First-principles data

## HO₂⁻ cleavage of the Si–N bond in SiH(OH)₂–NHSiH₃ (Si3N4 cluster model) in aqueous solution, without O–O bond scission, 3 further explicit waters, etchant at 1 mol/L, associative path
ωB97M-V/C-PCM//B3LYP-D4 results
remark: this method missed its lab check; ωB97M-V's Si-N barriers are far below those from measured etch rates
activation free energy at 25 °C (largest rise from the reactants or any earlier minimum): 39.6 kJ/mol
log10(k_Eyring/s⁻¹) per bond at 25 °C with 1 mol/L etchant: 5.8